First-principles data

Q: What does ωB97X-D3(BJ) give for the exchange reaction Hf(CH3O)(CH3)3(g) + Al(CH3)3(g) → Hf(CH3)4(g) + Al(CH3O)(CH3)2(g)?
A: The length of the reacting Hf–O bond in the first reactant is 1.91 angstrom, the Mayer bond order of the reacting Hf-O bond in the first reactant is 1.06, the Hf Hirshfeld charge (first reactant) is 0.80 e, the length of the aluminum–carbon bond that reacts in the second reactant is 1.96 angstrom, the Mayer bond order of the reacting Al-C bond in the second reactant is 1.05 and the Hirshfeld charge at the Al center of the second reactant is 0.59 e.

Q: What does ωB97X-D3(BJ) give for an intermediate of the gas-phase reaction Hf(CH3O)3Cp + SiH(OSiH3)3 → HfH(CH3O)2Cp + Si(OCH3)(OSiH3)3 (singlet, with both the old and the new bonds; second reactant: a molecular model of a hydride; surface modeled: silica)?
A: The interatomic distance R(Hf-O) for the bond cleaved during the reaction is 2.11 angstrom, the Mayer bond order of the Hf–O bond broken in the reaction is 0.54, the interatomic distance R(Si-H) for the bond cleaved during the reaction is 1.54 angstrom, the Mayer bond order of the Si–H bond broken in the reaction is 0.73, the hafnium–hydrogen distance for the bond that the reaction forms is 2.15 angstrom and the Mayer bond order of the Hf–H bond formed in the reaction is 0.22.